Computed values

compound; system; method; remark; result
bilayer of boron phosphide on WSSe (S-W-Se from the bottom) sliding from AbA Ba to AbA Cb stacking; sites lettered from the bottom, anions in capitals, strained to a common lattice; optB86b-vdW; not checked against measurements; "lattice parameter 3.221 Å; shift in the vacuum electrostatic potential step, Δ(V_above − V_below) 87.8 mV; half the magnitude of the change in 2D out-of-plane polarization on switching 0.389 pC/m"
6-layer stack of WSe2 in AbA BcB AbA BcB CaC AbA stacking; sites lettered from the bottom, anions in capitals; rev-vdW-DF2; not checked against measurements; "a (fixed at the monolayer value) 3.299 Å; electrostatic potential difference (vacuum above minus vacuum below) -160.2 mV; P_2D (out of plane, positive upward) -1.418 pC/m"
CuInP2Se6 monolayer isostructural with monolayer CuInP2S6; at +4% biaxial strain, relaxed from a polar start, dipole pointing up; PBEsol; not checked against measurements; "lattice parameter 6.621 Å; geometric thickness (between the outermost planes of atomic centers) 3.45 Å; P_2D (out of plane, positive upward) 2.92 pC/m; step in the planar-averaged electrostatic potential, upper vacuum minus lower 0.330 V; mean in-plane 2D stress, tensile-positive convention 2.42 N/m"
bilayer of SnSSe (S-Sn-Se from the bottom) on GaSe sliding from AbbA BcA to AbbA CaB stacking; sites lettered from the bottom, anions in capitals, strained to a common lattice; LDA; not checked against measurements; "lattice parameter 3.702 Å; shift in the vacuum electrostatic potential step, Δ(V_above − V_below) 125.8 mV; half the magnitude of the change in 2D out-of-plane polarization on switching 0.557 pC/m; barrier to slide out of AbbA BcA stacking 25.12 meV per unit cell; sliding barrier per area (out of AbbA BcA stacking) 2.117 meV/Å²; sliding barrier out of AbbA CaB stacking 11.97 meV per unit cell"
HfSSe/SnS2 heterobilayer (HfSSe on top, ordered S-Hf-Se from the bottom) under interlayer sliding from AbC AbC to AbC BcA stacking; sites lettered from the bottom, anions in capitals, strained to a common lattice; LDA; not checked against measurements; "lattice parameter 3.619 Å; shift in the vacuum electrostatic potential step, Δ(V_above − V_below) 19.3 mV; half the magnitude of the change in 2D out-of-plane polarization on switching 0.085 pC/m; ΔE_slide out of AbC AbC stacking 28.51 meV per unit cell; ΔE_b/A for sliding out of AbC AbC stacking 2.514 meV/Å²; sliding barrier starting from the AbC BcA stacking configuration 4.40 meV per unit cell"
two MoSSe layers sliding from AbA BcB to AbA CaC stacking, the top one Se-Mo-S and the bottom one S-Mo-Se from below; under a vertical pressure of 4 GPa, sites lettered from the bottom, anions in capitals; LDA; not checked against measurements; "a (fixed at the monolayer value) 3.182 Å; shift in the vacuum electrostatic potential step, Δ(V_above − V_below) 186.7 mV; half the magnitude of the change in 2D out-of-plane polarization on switching 0.826 pC/m; interlayer slip barrier 45.27 meV per unit cell; E_barrier/A for interlayer sliding 5.165 meV/Å²; τ_max for interlayer sliding 1417 MPa"
CuLaP2S6 monolayer isostructural with monolayer CuInP2S6; relaxed from a polar start, dipole pointing down; LDA; "not checked against measurements; another form is lower than the polar one"; "lattice parameter 6.154 Å; geometric thickness (between the outermost planes of atomic centers) 3.31 Å; P_2D (out of plane, positive upward) -1.86 pC/m; step in the planar-averaged electrostatic potential, upper vacuum minus lower -0.210 V"
AbbA BccB-to-AbbA CaaC sliding path of the Te-Ga-Ga-Se-Se-Ga-Ga-Te (bottom to top) Ga2SeTe bilayer of GaSe-type layers; sites lettered from the bottom, anions in capitals; r²SCAN+rVV10; not checked against measurements; "a (fixed at the monolayer value) 3.914 Å; magnitude of the electrostatic potential step across a lone GaSe-type Ga2SeTe layer on this lattice 0.357 V; shift in the vacuum electrostatic potential step, Δ(V_above − V_below) 19.3 mV; half the magnitude of the change in 2D out-of-plane polarization on switching 0.085 pC/m; binding energy per area between adjacent layers 14.74 meV/Å²; interlayer slip barrier 17.80 meV per unit cell"
a bilayer of HfSSe (S-Hf-Se from the bottom) on HfSSe (Se-Hf-S from the bottom) sliding from AcB CbA to AcB AcB stacking; sites lettered from the bottom, anions in capitals; LDA; not checked against measurements; "a (fixed at the monolayer value) 3.618 Å; sliding barrier (out of AcB AcB stacking) 35.55 meV per unit cell; sliding barrier per area (out of AcB AcB stacking) 3.135 meV/Å²; sliding barrier (out of AcB CbA stacking) 0.87 meV per unit cell; peak interlayer shear stress (out of AcB AcB stacking) 532 MPa"
bilayer of PtSSe (Se-Pt-S from the bottom) on H-MoTe2 sliding from AbA BaC to AbA CbA stacking; sites lettered from the bottom, anions in capitals, strained to a common lattice; r²SCAN+rVV10; not checked against measurements; "lattice parameter 3.571 Å; biaxial strain of the H-MoTe2 layer 0.99 %; ε_biax of the PtSSe (Se-Pt-S from the bottom) layer -0.98 %; absolute electrostatic potential step across an isolated PtSSe layer on this lattice 0.736 V; shift in the vacuum electrostatic potential step, Δ(V_above − V_below) -24.3 mV; half the magnitude of the change in 2D out-of-plane polarization on switching 0.108 pC/m"
a bilayer of WSSe (Se-W-S from the bottom) on WSSe (S-W-Se from the bottom) sliding from AbA BcB to AbA CaC stacking; under a vertical pressure of 2 GPa, sites lettered from the bottom, anions in capitals; rev-vdW-DF2; not checked against measurements; "a (fixed at the monolayer value) 3.234 Å; shift in the vacuum electrostatic potential step, Δ(V_above − V_below) 123.9 mV; half the magnitude of the change in 2D out-of-plane polarization on switching 0.548 pC/m; C11 (2D, monolayer) 137.3 N/m; C12 (2D, monolayer) 26.4 N/m"
bilayer of BiTeI (I-Bi-Te from the bottom) on BiTeI (Te-Bi-I from the bottom) sliding from AbC AcB to AbC BaC stacking; sites lettered from the bottom, anions in capitals; LDA; not checked against measurements; "a (fixed at the monolayer value) 4.281 Å; shift in the vacuum electrostatic potential step, Δ(V_above − V_below) -16.3 mV; half the magnitude of the change in 2D out-of-plane polarization on switching 0.072 pC/m; interlayer slip barrier 18.85 meV per unit cell; E_barrier/A for interlayer sliding 1.187 meV/Å²; τ_max for interlayer sliding 249 MPa"